Al on La's site next to interstitial O in hexagonal La2O3 in P-3m1 was studied in PBE0, where its binding energy of the complex (positive means attraction) for (Al_La–O_i)^• formed from Al_La^• + O_i^× equals 0.32 eV, its binding energy of the complex (positive means attraction) for (Al_La–O_i)^× formed from Al_La^× + O_i^× equals -0.05 eV and its binding energy of the complex (positive means attraction) for (Al_La–O_i)′′ formed from Al_La^× + O_i′′ equals 0.55 eV.